Calculated properties

La$_{2}$TiNbGe$_{2}$ in P$\bar{4}$m2, no. 115 (using the Y$_{2}$TiNbGe$_{2}$ cell parameters) was studied in DFT-PBEsol, where its calculated E$_{gap}$ equals 0.00 eV.

Within HSEsol, zinc metatitanate in P$\bar{1}$, no. 2 (+2% (001) biaxial strain) is found to have a calculated E$_{gap}$ of 4.89 eV. As measured, unstrained ZnTiO3 (R-3) has a band gap of 3.06 eV.